{"compound": "HfNbV2O8", "space_group": "C2/m", "method": "MACE-MPA-0 (machine-learned potential)", "lowest zone-centre optic mode frequency (negative when imaginary) [cm⁻¹]": -351.4}